Simulation summary

HSE06 run on HfTi2PdNi3P4 (Pm), on the lattice of HfTi2PdNi3As4 finished: calculated band gap = 0.00 eV
rev-vdW-DF2 run on trigonal AsB2In2N3 (P3m1, #156) finished: volume = 15.3 Å³/atom
LDA run on rhombohedral C4F6 (R-3m, #166), under 6 GPa (remark: doubtful) finished: hole mass (harmonic mean over directions) = 5.328 m_e
WC run on InTlF6 (R-3), on the lattice of InRhF6 finished: calculated smallest direct gap = 3.004 eV
HSE06 run on delafossite CuGaO2, uniaxial [11-20] strain of +0.75% (remark: doubtful) finished: hole mass (harmonic mean over directions) = 2.175 m_e
PET-OMAD-S (machine-learned potential) run on tetragonal La2N2S2Ti (I4/mmm, #139) finished: elastic constant C44 = 28.18 GPa, Poisson's ratio (Hill average) = 0.292, longitudinal speed of sound in a polycrystal = 5.066 km/s, transverse speed of sound in a polycrystal = 2.745 km/s, elastic Debye temperature = 353.4 K
HSE06 run on alpha-PbO2-type GeO2 (Pbcn), -3% biaxial strain in the (010) plane, other dimensions held finished: mean distance to the nearest neighbour = 1.824 Å, shortest distance from Ge to its first shell of neighbours = 1.824 Å, longest distance from Ge to its first shell of neighbours = 1.913 Å
PBEsol run on Rh7Sn3 (C2/m), +3% uniaxial strain along [010], other dimensions held finished: calculated band gap = 0.00 eV
HSE06 run on monoclinic HfNi3PdSb4Zr2 (Pm, #6) finished: density of states within about 0.4 eV of the Fermi level = 0.305 states/eV per atom
r2SCAN run on orthorhombic LuN4O2ScTa2 (Fmm2, #42) finished: energy of formation = -2.01 eV/atom
r2SCAN+rVV10 run on CO2-I finished: bulk modulus = 13 GPa; vs lab value: bulk modulus 6 GPa (I, high-pressure phase, zero-pressure value)
PBEsol run on pyrochlore-type La2O7Zr2 finished: mean electron mass = 0.97 m_e
PBEsol run on tetragonal Au2CuTa (P4/mmm, #123) finished: volume = 15.6 Å³/atom
SCAN run on rhombohedral CdMgO4Zn2 (R3m, #160), +1% isotropic strain within the (11-20) plane finished: hole mass (harmonic mean over directions) = 0.733 m_e
MACE-MPA-0 (machine-learned potential) run on tetragonal BaO6SrTa2 (P4/mmm, #123) finished: elastic constant C44 = 51.79 GPa, Poisson's ratio (Hill average) = 0.317, longitudinal speed of sound in a polycrystal = 5.680 km/s, transverse speed of sound in a polycrystal = 2.941 km/s, elastic Debye temperature = 409.1 K
MACE-MPA-0 (machine-learned potential) run on tetragonal Se2Sn2TiZr (P4mm, #99), under 4 GPa finished: volume = 20.8 Å³/atom
RPA@r2SCAN run on NbSn (I4/mmm) finished: energy of formation = -0.08 eV/atom
mBEEF run on Zn2GePbAs4 (I-42m) finished: density of states within about 0.2 eV of the Fermi level = 0.053 states/eV per atom
PET-OMAD-S (machine-learned potential) run on hexagonal KNaRb4Sb2 (P-6m2, #187) finished: elastic constant C44 = 5.98 GPa, Poisson's ratio (Hill average) = 0.265, longitudinal speed of sound in a polycrystal = 2.615 km/s, transverse speed of sound in a polycrystal = 1.479 km/s, elastic Debye temperature = 140.2 K
PBEsol run on Hf3Sn5C4S2O2 (Pm) finished: mean distance from the Sn site to its first shell of neighbours = 2.595 Å
r2SCAN+D3(BJ) run on cubic Xe (Im-3m, #229) finished: volume = 62.7 Å³/atom
AM05 run on monoclinic CGe2La2Mn2 (C2/m, #12) (remark: doubtful: the average over energy may be far from the value at the Fermi level itself, and can even change the other way) finished: density of states within about 0.2 eV of the Fermi level = 0.930 states/eV per atom
r2SCAN+D3(BJ) run on trigonal Ga3SSe2 (P3m1, #156) finished: energy of formation = -0.72 eV/atom
HSE06 run on orthorhombic Fe3Mn2NiPt2 (Pmm2, #25), under 6 GPa (remark: not the ground state; doubtful: it relaxed to a cell whose proportions differ from the given one's by over 8%) finished: net moment = 2.47 μB/atom
HSE06 run on Ca2HfS4 (Pbam) finished: calculated smallest direct gap = 2.352 eV
r2SCAN+rVV10 run on cubic La3MgO (Pm-3m, #221), under 2 GPa finished: density of states within about 0.2 eV of the Fermi level = 0.704 states/eV per atom
TPSS run on orthorhombic CoIr2Y2 (Immm, #71), under 15 GPa finished: density of states within about 0.2 eV of the Fermi level = 0.900 states/eV per atom, spin polarisation near the Fermi level = -34.75 %, largest spin moment on one atom = 1.134 μB
PBEsol run on Ni2CuSn (P4/mmm) finished: lowest optical phonon at the zone centre (negative if imaginary) = 135.6 cm⁻¹
r2SCAN+D3(BJ) run on trigonal S2Se5TeTi4 (P3m1, #156) finished: density = 4.955 g/cm³, mean distance to the nearest neighbour = 2.520 Å, lattice constant a = 3.526 Å, lattice constant c = 24.21 Å, mean distance from the Ti site to its 6 nearest neighbours = 2.542 Å
PBEsol run on PdCuSn6 (R-3) finished: bulk modulus = 69 GPa
rVV10 run on triclinic C15H26O3S (P1, #1), under 0.5 GPa finished: longest distance from O to its first shell of neighbours = 1.552 Å, change in volume = -3.240 %
PBEsol run on IrTi4Al5 (P4/mmm) finished: density of states within about 0.2 eV of the Fermi level = 0.806 states/eV per atom, shear modulus (Hill average) = 80.68 GPa, Young's modulus (Hill average) = 201.5 GPa, elastic constant C11 = 248.6 GPa, elastic constant C12 = 64.79 GPa, elastic constant C13 = 101.8 GPa